* Cr4AgZnO8 in F-43m: DFT (PBEsol) formation energy -1.68 eV per atom
* AuCl$_3$ in P2$_1$/c, No. 14, +1.5% shear strain between [001] and [010]: r²SCAN+D3(BJ) onset of strong absorption (10 per μm) 1.879 eV, reflectance at 589 nm 28.12 %, refractive index at 589 nm 2.852, extinction coefficient at 589 nm 1.017, refractive index at 193 nm 1.752, extinction coefficient at 193 nm 0.487
* Ca$_2$TaPt$_4$Si$_3$ in P$\bar{4}$m2, No. 115: PET-OMat-S (machine-learned potential) shear modulus (Hill average) 31.42 GPa, Young's modulus (Hill average) 87.31 GPa, elastic constant C11 164.5 GPa, elastic constant C12 91.16 GPa, elastic constant C13 127.2 GPa, elastic constant C33 194.6 GPa
* SrGeF in R$\bar{3}$m, No. 166: DFT (PBEsol) lowest optical phonon at the zone centre (negative if imaginary) 89.46 cm⁻¹
* TiMn$_2$Te$_6$ in C2/m, No. 12: TM calculated band gap 0.00 eV
* CdZn3SiO6 in R3m: hybrid DFT (HSE06) calculated smallest direct gap 1.812 eV
* FeCu2Au in R-3m, on the lattice of FePd2Au: vdW-DF-cx magnetic moment 0.73 μB per atom
* TaCoNiTi in F$\bar{4}$3m, No. 216: r²SCAN+SOC density of states within about 0.2 eV of the Fermi level 0.925 states/eV per atom, largest spin moment on one atom 1.632 μB, largest orbital moment on one atom, in size 0.065 μB
* NiAl3 in Pmmm, -1.6% biaxial strain in the (010) plane: DFT (r2SCAN) volume 13.5 Å³ per atom
* Ba$_5$Sb$_2$OTe in P4/mmm, No. 123: DFT (PBEsol) bulk modulus 36 GPa
* LaTiPt2Ge2 in P-3m1: DFT (r2SCAN) formation energy -1.05 eV per atom
* ZnS in P3m1: mBJ electron effective mass 0.27 electron masses; vs measured: ZnS (hexagonal (C6v)): electron mass = 0.28 m_e (single crystal)